{"formula": "GaN", "case": "defect pair of an indium-for-gallium substitution and a lithium-for-gallium substitution, charge -1, spin 1/2, about Cs symmetry, nucleus: Ga with 4 N at 1.93 to 1.96 Å, 1.94 Å from the atom with the most spin, mean of 2 alike", "xc": "hybrid DFT (HSE06)", "e²qQ/h for ⁶⁹Ga [MHz]": 15.5, "η": 0.32, "atomic spin population (Voronoi partitioning) [electrons]": -0.005, "s-orbital spin population in the atom's PAW sphere [electrons]": -0.005, "spin-up minus spin-down p occupation in the atom's PAW sphere [electrons]": -0.010, "d-projected spin magnetization within the atom's PAW sphere [electrons]": 0.008}
{"formula": "layered hexagonal (held flat) AlN with Mg on 25% of the cation sites and Zr on 25% of the cation sites, with the dopants filling whole columns along c", "case": "supercell of Al24Mg12Zr12N48, σij = 0 for all components", "xc": "DFT (PBEsol)", "remark": "not checked against measurements", "energy above the wurtzite phase [meV per formula unit]": 40.0}
{"formula": "Si2Cl6/monolayer WSe2, freestanding", "case": "adsorbed as the whole molecule, 0.66 per square nanometre", "xc": "r2SCAN+rVV10", "d_min(Cl_ads···Se_surf), nonbonded [Å]": 3.81, "largest Δr(Si–Si) upon adsorption [Å]": 0.032, "largest Si-Cl bond length change, adsorbed minus free molecule [Å]": 0.002}
{"formula": "Ir_i in amorphous LaAlO3", "case": "charge state 0, ground-state site in each structural model, averaged over models", "xc": "HSE06 on r2SCAN geometries", "remark": "not checked against measurements; a learned potential made the glass", "solution energy relative to a free Ir atom [eV]": -3.05}
{"formula": "Si", "case": "defect pair of an indium substitutional and a sulfur substitutional, N↑ − N↓ equivalent to 0 μB at q = +1 and 1 μB at q = 0", "xc": "HISS + one-dimensional multiphonon theory with HSE06 coupling", "remark": "from an extrapolated curve; other routes probably dominate; such values missed their lab check badly, and real capture can be far faster", "electron trapping cross-section at room temperature, direct multiphonon mechanism, trap charge +1 before capture [cm²]": 6.9e-15}
{"formula": "amorphous Al2O3 on amorphous InGa3Zn2O8", "case": "O atom (bonded to 3 Al at 1.77 to 2.01 Å; 4.1 Å from the defect's centre; 4.1 Å into the amorphous Al2O3 from the other interface) at an O vacancy (charge +2; 5.2 Å into the amorphous Al2O3 from the interface) in a stack", "xc": "r2SCAN ΔSCF on HSE06 geometries", "remark": "atoms' shifts narrowly missed their lab check; one small model of the interface", "O 1s BE shift (reference: mean peak position inside the amorphous Al2O3, defect absent) [eV]": 0.48}
{"formula": "HCO* dissociation to CH* + O* on O/Mo(110) with an initial coverage of 10.7 O atoms/nm²", "case": "supercell area of 1.12 nm²", "xc": "harmonic transition-state theory on rev-vdW-DF2", "remark": "this method missed its lab check on clean surfaces' barriers; the layer has a lower arrangement that the search missed", "base-10 logarithm of the forward reaction rate constant in s⁻¹ at 200 °C": 6.7, "base-10 logarithm of the forward reaction rate constant in s⁻¹ at 300 °C": 7.8, "base-10 logarithm of the forward reaction rate constant in s⁻¹ at 400 °C": 8.5, "log10 of the reverse reaction rate per site in s⁻¹ at unit coverages and 300 °C": -4.3}
{"formula": "ZrHfO4", "sg": "Pc, monoclinic", "case": "defect pair of an aluminum-for-hafnium substitution and a lanthanum-for-hafnium substitution, polar orthorhombic phase, Hf and Zr in alternate (001) planes, charge -1, spin 1/2, about C1 symmetry, nucleus: La with 8 O at 2.21 to 2.95 Å, part of the defect, 2.6 Å from the atom with the most spin", "xc": "hybrid DFT (HSE06)", "remark": "this charge is never the stable one; the isotropic part lacks core polarization", "eigenvalue of the ¹³⁹La hyperfine interaction tensor with the smallest absolute value [MHz]": 19.7, "¹³⁹La A-tensor principal component (intermediate in magnitude) [MHz]": 19.9, "lanthanum-139 principal hyperfine constant Azz (largest in magnitude) [MHz]": 67.8}
{"formula": "Ti", "sg": "P63/mmc, hexagonal", "case": "freestanding 1.78 nm (10-10) film, 14 atomic planes, both surfaces ending in Ti 0.85 Å above the adjacent plane as cut", "xc": "DFT (r2SCAN)", "remark": "magnetic here, unlike the bulk, perhaps spuriously; the density wasn't fully converged", "relaxed interlayer spacing d_1,2 (layers numbered from the top) [Å]": 0.807, "relaxed interlayer spacing d_2,3 (layers numbered from the top) [Å]": 1.618, "relaxed interlayer spacing d_3,4 (layers numbered from the top) [Å]": 0.874}
{"formula": "bare (0001)-oriented β-Si3N4 surface", "case": "band of the umbrella of CH3 bonded to Si (2 modes per cell) at the reacting site after the step SiMe3(NMe2) → SiMe3* + NMe2*, 1.5 nm² surface cell", "xc": "DFT (PBEsol)", "remark": "not checked against measurements; the product may have lower forms", "IR intensity per cell from the dynamic dipole normal to the surface [km/mol]": 16}
{"formula": "solid C3H9BF3P (SMILES C[P+](C)(C)[B-](F)(F)F)", "case": "2 formula units per primitive cell of the P21/m molecular crystal", "xc": "r2SCAN-D4//rev-vdW-DF2", "remark": "the same calculation in rev-vdW-DF2 missed its lab check on differences between like compounds", "electronic energy change on sublimation (no vibrational terms) [kJ mol⁻¹]": 98.8, "Δ_subH at 298 K [kJ mol⁻¹]": 92.2, "D4 vdW part of the vibrationless sublimation energy [kJ mol⁻¹]": 33.0}
{"formula": "amorphous multicomponent oxide with In, Ga and Zn cations in a mole ratio of 4:1:1", "case": "O atom (bonded to 4 In; 2.82 Å from the defect) at an O vacancy holding one H (charge +1; as H on metal; the missing O was bonded to 2 In and 1 Ga; nearest metals Ga at 1.7 Å, In at 2.4 Å, In at 2.6 Å, In at 3.3 Å and In at 3.6 Å)", "xc": "LAK on r2SCAN geometries", "remark": "such values missed their lab check; a learned potential made the glass", "NQCC C_Q for ¹⁷O [MHz]": -2.04}